Calculated properties

Crystal, Symmetry, Theory, Size of the spin moment per neptunium atom with spin-orbit interaction included [μB]
Rb₂BaNp₂O₇, I4/mmm, r2SCAN+U, 1.63
Np₂H₂IBr₃, P3m1, r2SCAN+rVV10, 3.22